{"formula": "orthorhombic MgBi₂", "sg": "Cmcm, no. 63", "xc": "r2SCAN+rVV10", "electronic density of states N(EF) with SO coupling [per eV per atom]": 0.44}